{"compound": "triclinic Mg16Nb31O96Ta", "space_group": "P1", "method": "r²SCAN", "ΔH_f [eV/atom]": -3.00}